1. β-lutetium borate, (112̄6)-oriented surface: r²SCAN surface energy 1.10 J/m2
2. SrPtIn₂ in Cmcm, No. 63: r2SCAN+rVV10 volume 24.1 Å³/atom